Computed values

Task: estimate the PET-OMat-S (machine-learned potential) result for a silver-for-rhodium substitution in NbRh (space group P4/mmm) (on 1 of 16 sublattice sites).
Answer: substitution energy 1.39 eV

Q: What does N12 give for an isolated sheet of MoVS₄?
A: The density of states within about 0.4 eV of the Fermi level is 0.550 states/eV per atom.

Task: estimate the MACE-MPA-0 (machine-learned potential) result for a cadmium-for-palladium substitution (next to 2 Mg, 4 Mn and 6 Pd) in MgMn₂Pd₅ (space group C2/m) (on 1 of 20 sublattice sites).
Answer: substitution energy 0.41 eV

Task: estimate the DFT (LDA) result for Al substituting for Cr in β-Cr2N (space group P-31m) (1 in 18) (remark: doubtful: it includes the strain energy of another functional's geometry).
Answer: substitution energy 0.11 eV